| Crystal | Symmetry | Method | Result |
|---|---|---|---|
| hexagonal BaAg4Al | P-6m2, no. 187 | r2SCAN | shortest Ag–Al bond length 2.76 Å; minimum Ag–Ag interatomic distance 2.80 Å; shortest Ba–Ag bond length 3.45 Å |
| monoclinic Ag2PdBr8 | C2/m, no. 12 | r2SCAN+rVV10 | hole DOS effective mass 4.8 m0; effective valence band density of states (300 K) 2.6e+20 cm^-3; ΔE(VB1–VB2) 0.01 eV |